Simulation summary

crystal	symmetry	system	method	remark	result
Ga	R-3m, #166	ε<sub>biax</sub> = -0.75% in the (0001) plane	BEEF-vdW	-	D(E) averaged from about 0.4 eV below to about 0.4 eV above E<sub>F</sub> 0.339 states/eV per atom; average of the two in-plane principal stresses (tension taken as positive) -0.621 GPa
La4GePTe2	P2/m	-	DFT-r2SCAN	-	D(E) averaged from about 0.4 eV below to about 0.4 eV above E<sub>F</sub> 0.331 states/eV per atom
YZrTiNi<sub>9</sub>	R3m, #160	-	DFT-r2SCAN	-	D(E) averaged from about 0.4 eV below to about 0.4 eV above E<sub>F</sub> 1.026 states/eV per atom
Ti2VSn	P42/mmc	-	DFT-r2SCAN	-	D(E) averaged from about 0.4 eV below to about 0.4 eV above E<sub>F</sub> 0.952 states/eV per atom; largest on-site spin moment 2.048 μ_B
Sn<sub>2</sub>CuTe<sub>2</sub>F<sub>2</sub>	P-4m2, #115	-	DFT-r2SCAN	doubtful	D(E) averaged from about 0.4 eV below to about 0.4 eV above E<sub>F</sub> 0.393 states/eV per atom
Li7Mg5Ni4Ag2	Cm	-0.5% biaxial strain in the (001) plane	HSEsol	-	D(E) averaged from about 0.4 eV below to about 0.4 eV above E<sub>F</sub> 0.315 states/eV per atom
NbMnAl	P6<sub>3</sub>/mmc, #194	↑↓↑↓ spin stacking of (11-20) planes	DFT-PBEsol	-	D(E) averaged from about 0.4 eV below to about 0.4 eV above E<sub>F</sub> 0.831 states/eV per atom; largest on-site spin moment 2.140 μ_B; E − E<sub>FM</sub> (FM-initialized reference) 91.17 meV per Mn atom
Fe<sub>3</sub>Mn<sub>2</sub>Pt<sub>4</sub>Ni<sub>3</sub>	P2/m, #10	-	DFT-r2SCAN	not the ground state	D(E) averaged from about 0.4 eV below to about 0.4 eV above E<sub>F</sub> 0.599 states/eV per atom; spin polarisation near the Fermi level -39.33 %; largest on-site spin moment 3.674 μ_B
ordered Ta<sub>0.5</sub>Nb<sub>0.5</sub>S<sub>2</sub>	P-3m1, #164	(0001) plane strained biaxially by +2%, remaining dimensions unchanged	DFT-r2SCAN	-	D(E) averaged from about 0.4 eV below to about 0.4 eV above E<sub>F</sub> 0.679 states/eV per atom
TiNb3Pd12	P-3m1	-	HSE03	-	D(E) averaged from about 0.4 eV below to about 0.4 eV above E<sub>F</sub> 0.677 states/eV per atom
La<sub>8</sub>Pt<sub>2</sub>Se<sub>2</sub>TeS<sub>3</sub>	C2/m, #12	ε<sub>biax</sub> = -2.25% in the (100) plane	HISS	-	D(E) averaged from about 0.4 eV below to about 0.4 eV above E<sub>F</sub> 0.436 states/eV per atom; strain energy per atom 17.03 meV per atom; average of the two in-plane principal stresses (tension taken as positive) -4.685 GPa
TaNb<sub>2</sub>W<sub>5</sub>	Amm2, #38	-	DFT-PBEsol	-	D(E) averaged from about 0.4 eV below to about 0.4 eV above E<sub>F</sub> 0.515 states/eV per atom; energy per atom referenced to the I4/mmm atomic arrangement -2.924 meV per atom
Sr<sub>2</sub>Bi<sub>2</sub>S<sub>7</sub>	Imma, #74	at 8 GPa	DFT-r2SCAN	doubtful	D(E) averaged from about 0.4 eV below to about 0.4 eV above E<sub>F</sub> 0.265 states/eV per atom
V<sub>2</sub>Ti<sub>2</sub>S<sub>5</sub>Se<sub>3</sub>	Pm, #6	same cell size and shape as V<sub>2</sub>Sn<sub>2</sub>S<sub>5</sub>Se<sub>3</sub>	r²SCAN+D3(BJ)	-	D(E) averaged from about 0.4 eV below to about 0.4 eV above E<sub>F</sub> 0.497 states/eV per atom; spin polarisation near the Fermi level 70.07 %; largest on-site spin moment 1.396 μ_B
Ir<sub>4</sub>Rh<sub>4</sub>Zn<sub>4</sub>Al<sub>3</sub>In	P-42m, #111	-	r²SCAN+SOC	doubtful	D(E) averaged from about 0.4 eV below to about 0.4 eV above E<sub>F</sub> 0.294 states/eV per atom
BaSrCo<sub>4</sub>O<sub>8</sub>	P-31m, #162	same cell size and shape as BaSrFe<sub>4</sub>O<sub>8</sub>	DFT (LDA)	-	D(E) averaged from about 0.4 eV below to about 0.4 eV above E<sub>F</sub> 0.956 states/eV per atom; spin polarisation near the Fermi level -8.53 %; largest on-site spin moment 1.645 μ_B
Ti<sub>4</sub>FeCo<sub>3</sub>	I4/mmm, #139	I4/mmm ordering, 50% unlike pairs	DFT-PBEsol	-	D(E) averaged from about 0.4 eV below to about 0.4 eV above E<sub>F</sub> 0.991 states/eV per atom; spin polarisation near the Fermi level 16.61 %; largest on-site spin moment 0.766 μ_B; energy per atom referenced to the P4/mmm atomic arrangement 1.341 meV per atom
Ta<sub>2</sub>MnPt<sub>9</sub>	P4/mmm, #123	-	DFT-PBEsol	-	D(E) averaged from about 0.4 eV below to about 0.4 eV above E<sub>F</sub> 0.416 states/eV per atom; spin polarisation near the Fermi level -2.35 %; G<sub>Hill</sub> 119.1 GPa; E<sub>Hill</sub> 311.0 GPa; elastic stiffness constant C<sub>11</sub> 393.3 GPa; elastic stiffness constant C<sub>12</sub> 205.9 GPa
WNb3S7Te	Pm	at 3 GPa	r²SCAN+rVV10	-	D(E) averaged from about 0.4 eV below to about 0.4 eV above E<sub>F</sub> 0.547 states/eV per atom
YCu<sub>2</sub>Ni<sub>2</sub>In	P-4m2, #115	-	DFT-r2SCAN	-	D(E) averaged from about 0.4 eV below to about 0.4 eV above E<sub>F</sub> 0.631 states/eV per atom
Ti9O17	P-1	-1% biaxial strain in the (010) plane	BEEF-vdW	-	D(E) averaged from about 0.4 eV below to about 0.4 eV above E<sub>F</sub> 0.526 states/eV per atom
Fe<sub>2</sub>Co<sub>7</sub>Pt<sub>3</sub>	Cm, #8	ε<sub>biax</sub> = -1% in the (001) plane	DFT-r2SCAN	-	D(E) averaged from about 0.4 eV below to about 0.4 eV above E<sub>F</sub> 0.811 states/eV per atom; spin polarisation near the Fermi level -65.51 %; largest on-site spin moment 3.000 μ_B
Cr3NbHf2N6	P3m1	at 10 GPa	rMGGAC	doubtful	D(E) averaged from about 0.4 eV below to about 0.4 eV above E<sub>F</sub> 0.256 states/eV per atom; spin polarisation near the Fermi level -2.18 %; largest on-site spin moment 2.584 μ_B
Sc<sub>6</sub>CuAuAl<sub>4</sub>	I4/mmm, #139	-	TASK	-	D(E) averaged from about 0.4 eV below to about 0.4 eV above E<sub>F</sub> 0.519 states/eV per atom